gaseous NiCp(OH)⁻, anion of: (cyclopentadienyl)(hydroxo)nickel; ωB97M-V//ωB97X-D3(BJ); ground-state multiplicity 2
gaseous Co(O2CH)2⁻, rearranged, anion of: bis(formato)cobalt; ωB97M-V//ωB97X-D3(BJ); ground-state multiplicity 3
gaseous InMe2⁻, anion of: dimethylindium; ωB97M-V//ωB97X-D3(BJ); ground-state multiplicity 1
gaseous RuMe, name: methylruthenium; ωB97M-V//ωB97X-D3(BJ); ground-state multiplicity 4
gaseous SbBr⁻, anion of: antimony monobromide; ωB97M-V//ωB97X-D3(BJ); ground-state multiplicity 2
gaseous Ag(NH3)⁻, in loosely held pieces, anion of: amminesilver; ωB97M-V//ωB97X-D3(BJ); ground-state multiplicity 1
gaseous IrOCl4⁻, anion of: tetrachlorooxoiridium; ωB97M-V//ωB97X-D3(BJ); ground-state multiplicity 3
gaseous IrO2H, name: hydridodioxoiridium; ωB97M-V//ωB97X-D3(BJ); ground-state multiplicity 1